Calculated properties

We ran r²SCAN on a neutral Ir vacancy (next to 4 Fe and 8 Ir) in FeIr2 [C2/c, #15] (48 atoms per supercell) and found that its density of states within about 0.4 eV of the Fermi level is 0.955 states/eV per atom, its spin polarisation near the Fermi level is 0.32 %, its net spin moment of the cell is 0.656 μB and its largest spin moment on one atom is 3.243 μB.
When a Cd atom occupying a Co lattice site in L12 VCo3 (substitution level 1/24) is calculated with HSEsol, the density of states within about 0.4 eV of the Fermi level is 0.341 states/eV per atom.